DFT results

Compound & Method & h_Pd above the clean-surface top atomic plane [Å] & Distance of Pd from the ideal lattice position [Å] & Distance between Pd and the closest Co atom [Å] & Distance between Pd and the closest Al atom [Å] & Bader charge on Pd [e] & Largest shift in a host atom's position [Å] \\
\hline
Pd_Al in CoAl(110) (Al/Co-terminated, site depth 4.1 Å) & rev-vdW-DF2 & -4.10 & 0.03 & 2.51 & 2.79 & -0.74 & 0.09 \\